Computed values

Q: What does r2SCAN+rVV10 give for H2 adsorbed on a full inhibitor layer of butylphosphonic acid (bound by BuPO3H2 → PC4H10O3* + ½ H2; 5.4 per nm²) on clean W(110) surface (1.48 nm² supercell)?
A: The shortest adsorbate–surface H–W distance (H of the adsorbate, W of the surface) is 1.83 Å, the maximum H-H bond elongation in the molecule upon adsorption is 18 % and the total Bader charge of the adsorbed molecule is -0.13 e.